{"formula": "Ruddlesden-Popper Sr3Ti2O7 with 2 Ca for Sr in 2 formula units", "case": "lowest arrangement found, stress-free, space group Cc", "xc": "r²SCAN+rVV10", "remark": "not checked against measurements", "average bond length at the Ca sites [Å]": 2.462, "shortest Ca–X bond (X = any bonded atom) [Å]": 2.350, "ECoN(Ca)": 6.5, "greatest distance of any Ca atom from its ideal site [Å]": 0.18, "average bond length at the Sr sites [Å]": 2.667, "shortest Sr–X bond (X = any bonded atom) [Å]": 2.384}
{"formula": "α-PbO2-type TiO2 with 1 Ca for Ti and 1 O vacancy in 8 formula units", "case": "lowest arrangement found, stress-free, space group P1", "xc": "r²SCAN+rVV10", "remark": "not checked against measurements; the α-PbO2-type cell is partly reconstructed; the α-PbO2-type cell's phonons weren't tested", "average bond length at the Ca sites [Å]": 2.374, "ECoN(Ca)": 6.3, "average bond length at the Ti sites [Å]": 1.925, "ECoN(Ti)": 5.2}
{"formula": "perovskite-type CaTiO₃ co-doped on the Ti sublattice with 1 Mg and 2 Ta per 8 formula units", "case": "lowest-energy config. found, stress σ = 0, s.g. P1", "xc": "r²SCAN+rVV10", "remark": "not checked against measurements", "average bond length at the Ca sites [Å]": 2.455, "shortest Ca–X bond (X = any bonded atom) [Å]": 2.278, "ECoN(Ca)": 7.3, "greatest distance of any Ca atom from its ideal site [Å]": 0.32, "average bond length at the Ti sites [Å]": 1.955, "shortest Ti–X bond (X = any bonded atom) [Å]": 1.844}